{"formula": "(010)-oriented AuSnSbTe3 surface", "sg": "P21/m", "case": "8.6 Å thin film", "xc": "HISS", "ionization energy [eV]": 5.13}
{"formula": "(11-20)-oriented ordered Ba0.5Sr0.5Te surface", "sg": "R3m", "case": "4.7 Å thin film", "xc": "DFT-HSE06", "ionization energy [eV]": 4.69}
{"formula": "(11-20)-oriented Sr2TeBr2 surface", "sg": "P-3m1", "case": "4.7 Å thin film", "xc": "DFT-PBEsol", "ionization energy [eV]": 4.72}
{"formula": "(010)-oriented CoPTe surface", "sg": "P21/c", "case": "5.8 Å thin film", "xc": "DFT (LDA)", "ionization energy [eV]": 4.97}
{"formula": "Ba2Se3", "sg": "Cmc21", "case": "(010) surface, 8.8 Å film", "xc": "DFT-HSE06", "ionization energy [eV]": 5.85}
{"formula": "(100)-oriented Cs2OsO2Cl4 surface", "sg": "I4/mmm", "case": "7.2 Å thin film", "xc": "DFT-r2SCAN", "ionization energy [eV]": 6.17}
{"formula": "(010)-oriented AgCd2GaSe4 surface", "sg": "Cm", "case": "6.3 Å thin film", "xc": "r2SCAN+D4", "ionization energy [eV]": 5.61}
{"formula": "(110)-oriented BaSrCrO4 surface", "sg": "P21/m", "case": "8.0 Å thin film", "xc": "DFT-HSE06", "ionization energy [eV]": 3.97}
{"formula": "scandium sesquitelluride (Sc2Te3)", "sg": "Immm", "case": "(010)-oriented surface, 8.7 Å thin film", "xc": "HISS", "ionization energy [eV]": 5.71}
{"formula": "(100)-oriented RbMgSb surface", "sg": "P4/nmm", "case": "21.8 Å thin film", "xc": "WC", "ionization energy [eV]": 3.36}
{"formula": "(10-10)-oriented ordered Sc0.5Ga0.5N surface", "sg": "R-3m", "case": "4.5 Å thin film", "xc": "sX-LDA", "ionization energy [eV]": 3.44}
{"formula": "(11-20)-oriented ordered GeS0.5Te0.5 surface", "sg": "R3m", "case": "6.0 Å thin film", "xc": "optB86b-vdW", "ionization energy [eV]": 4.85}
{"formula": "(100)-oriented ordered Mg0.2Cd0.8S0.6Te0.4 surface", "sg": "I-4m2", "case": "4.3 Å thin film", "xc": "AM05", "ionization energy [eV]": 5.45}
{"formula": "(100)-oriented ordered In0.4Ga0.6P surface", "sg": "I-4m2", "case": "7.9 Å thin film", "xc": "DFT-r2SCAN", "ionization energy [eV]": 5.41}
{"formula": "(100)-oriented RbMgAgTe2 surface", "sg": "I-4m2", "case": "11.2 Å thin film", "xc": "SOGGA", "ionization energy [eV]": 3.77}
{"formula": "ZrSeTe", "sg": "P63mc", "case": "ultrathin sheet, 5-layer stack", "xc": "HSE06+D3(BJ)", "ionization energy [eV]": 5.11}
{"formula": "(010)-oriented BeCdSe2 surface", "sg": "Pmc21", "case": "7.0 Å thin film", "xc": "DFT-HSE06", "ionization energy [eV]": 6.01}
{"formula": "MgCdSe2", "sg": "R-3m", "case": "(11-20) surface, 7.9 Å film", "xc": "DFT (LDA)", "ionization energy [eV]": 5.32}
{"formula": "(100)-oriented ordered GaP0.6As0.4 surface", "sg": "C2", "case": "4.4 Å thin film", "xc": "DFT-PBEsol", "ionization energy [eV]": 4.77}
{"formula": "(10-10)-oriented NaIrS2 surface", "sg": "P-3m1", "case": "12.6 Å thin film", "xc": "DFT-r2SCAN", "ionization energy [eV]": 4.74}
{"formula": "(311)-oriented diamond cubic elemental tin surface", "case": "7.9 Å slab, dangling bonds saturated with H", "xc": "r2SCAN+rVV10", "ionization energy [eV]": 5.02}
{"formula": "(100)-oriented high-pressure uranic oxide surface", "case": "5.2 Å thin film", "xc": "DFT-r2SCAN", "ionization energy [eV]": 8.03}
{"formula": "(001)-oriented Ta3Zn2N surface", "sg": "P4132", "case": "5.2 Å thin film", "xc": "DFT-HSE06", "ionization energy [eV]": 3.88}
{"formula": "(001)-oriented scheelite-type lutetium(III) phosphate surface", "case": "5.5 Å thin film", "xc": "DFT-PBEsol", "ionization energy [eV]": 7.28}
{"formula": "(010)-oriented ordered Ga0.75Al0.25P0.75As0.25 surface", "sg": "Pmm2", "case": "9.7 Å thin film", "xc": "WC", "ionization energy [eV]": 5.23}
{"formula": "(10-10)-oriented Ca2PbBr6 surface", "sg": "P-31m", "case": "18.9 Å thin film", "xc": "SG4", "ionization energy [eV]": 6.22}
{"formula": "lanthanum aluminium oxide (LaAlO3)", "sg": "C2/c", "case": "(010)-oriented surface, 9.8 Å thin film", "xc": "DFT-r2SCAN", "ionization energy [eV]": 5.50}
{"formula": "AgSbS2", "sg": "P2/c", "case": "(001) surface, 5.4 Å film", "xc": "SCAN", "ionization energy [eV]": 5.41}
{"formula": "HfGeSi2O8", "sg": "Cmm2", "case": "(010) surface, 9.5 Å film", "xc": "HISS", "ionization energy [eV]": 8.72}
{"formula": "CdAt2", "sg": "R-3m", "case": "ultrathin sheet, 2-layer stack", "xc": "DFT (LDA)", "ionization energy [eV]": 5.87}
{"formula": "dimagnesium silicide (Mg2Si)", "sg": "Fm-3m", "case": "(111)-oriented surface, 3.7 Å thin film", "xc": "r2SCAN+rVV10", "ionization energy [eV]": 3.65}
{"formula": "Sb2SSe2", "sg": "R3m", "case": "ultrathin sheet, 2-layer stack", "xc": "PBEsol+D3", "remark": "doubtful", "ionization energy [eV]": 6.03}